Within DFT-HSE06, Be2Cd3Se4Te [R3m] is found to have an electron effective mass of 0.15 electron masses.
Within r²SCAN+rVV10, CdK2SiTe4 [Fmm2] is found to have an electron effective mass of 0.51 electron masses.
Ba2MgMoO6 [Fm-3m] was studied in DFT-r2SCAN, where its electron effective mass equals 1.12 electron masses.
lithium tantalate [Cmmm] was studied in DFT (LDA), where its electron effective mass equals 0.49 electron masses.
carbon diselenide [Pa-3] (at 1 GPa) was studied in DFT-HSE06, where its electron effective mass equals 1.44 electron masses.
Within DFT-PBEsol, CaNPSr2 [Imma] (in the Sr2CaNAs lattice) is found to have an electron effective mass of 0.18 electron masses.
Within WC, wolframite indium tantalate is found to have an electron effective mass of 1.01 electron masses.
InS2Sc [P63/mmc] was studied in DFT-HSE06, where its electron effective mass equals 0.40 electron masses.
C7Cl5N [Pc] was studied in HISS (remark: doubtful), where its electron effective mass equals 3.19 electron masses.
zincblende zinc telluride (strained +2.25% in shear between [110] and [001]) was studied in DFT-HSE06, where its electron effective mass equals 0.11 electron masses. When unstrained ZnTe (cubic (Td), F-43m) is measured, the electron mass is 0.12 m_e (single crystal).
Mg2Pb2SSe3 [P4mm] (at 4.5 GPa) was studied in mTASK, where its electron effective mass equals 0.31 electron masses.
InLa2O6Sc [P21/c] (at 9 GPa) was studied in DFT-PBEsol, where its electron effective mass equals 0.80 electron masses.
Within r²SCAN+D3(BJ), xenon [Fm-3m] (at 4 GPa) is found to have an electron effective mass of 0.44 electron masses.
ordered Mg0.5Zn0.5O [C2/m] (at 8 GPa) was studied in DFT-PBEsol, where its electron effective mass equals 0.28 electron masses.
Within r²SCAN+rVV10, HfPtS3Te [P3m1] is found to have an electron effective mass of 0.67 electron masses.
lithium orthoniobate [I-42m] (in the Li3VO4 lattice) was studied in DFT-PBEsol, where its electron effective mass equals 2.55 electron masses.
Within DFT-HSE06, RbKS5 [Cm] is found to have an electron effective mass of 0.90 electron masses.
Br2GeI [C2/m] was studied in MGGAC (remark: doubtful), where its electron effective mass equals 1.98 electron masses.
Pb2Zn2Se3Te [C2] was studied in DFT-r2SCAN, where its electron effective mass equals 0.45 electron masses.
HP1-silicon disulfide (-3.6% [001] uniaxial strain, lateral dimensions fixed) was studied in GLLB-SC, where its electron effective mass equals 0.66 electron masses.
C2H6N10O2 [P-1] (+1% (001) biaxial strain) was studied in TASK (remark: doubtful), where its electron effective mass equals 4.81 electron masses.
Within DFT-PBEsol, CdGeO6Te [P-31c] is found to have an electron effective mass of 0.25 electron masses.
Within DFT-r2SCAN, Sr2SiCN4 [C2/m] (-2.4% biaxial strain in the (001) plane, other dimensions held) is found to have an electron effective mass of 0.57 electron masses.
C10H10Br2N2Pd [C2/m] (-3% biaxial strain in the (100) plane, other dimensions held) was studied in r²SCAN+rVV10 (remark: doubtful), where its electron effective mass equals 1.74 electron masses.